{"formula": "OH-terminated α-cristobalite SiO2(101) bearing 4.9 single Si–OH groups per square nanometer", "case": "Sn atom (in C4H13N2Sn; bonded to H and 2 N, and to O of the surface) of the adsorbed product of the step O-Sn(NMe2)3* → O-SnH(NMe2)2* + MeN=CH2 (earlier: Sn(NMe2)4 binds at O-H and loses NMe2 as HNMe2), adsorbate coverage of 0.61 per nm²", "xc": "PBEsol ΔSCF on r2SCAN+rVV10 geometries", "remark": "not checked against measurements; the product may have lower forms", "core-level Sn 3d5/2 binding-energy shift (relative to Sn bonded to 4 N in gaseous Sn(NMe2)4) [eV]": 1.60}